Simulation summary

Task: estimate the PBEsol result for In2Al2AsSb3 (P3m1).
Answer: lowest optical phonon at the zone centre (negative if imaginary) 30.16 cm⁻¹, mean lattice thermal conductivity at 300 K 10.39 W/(m K), lattice thermal conductivity across the c axis at 300 K 11.92 W/(m K), lattice thermal conductivity along the c axis at 300 K 7.351 W/(m K) and mean lattice thermal conductivity at 300 K with a single isotope of each element 10.46 W/(m K)

Q: What does HSE06 give for Ti2Al3 (C2/m)?
A: The lowest optical phonon at the zone centre (negative if imaginary) is 205.4 cm⁻¹.

Task: estimate the PBEsol result for MnFeAl2 (P4/mmm) (under biaxial strain of +2% in the (100) plane).
Answer: lowest optical phonon at the zone centre (negative if imaginary) 204.9 cm⁻¹

Q: What does r²SCAN give for NbTi5C6 (P-3m1) (-1.5% axial strain in the [0001] direction)?
A: The lowest optical phonon at the zone centre (negative if imaginary) is 109.9 cm⁻¹.